We ran HSE03 on the N2Y3 (11-20) surface (R-3m) (film thickness 5.2 Å) (remark: doubtful: it includes the strain energy of another functional's geometry) and found that its surface energy per unit area is 1.48 J/m².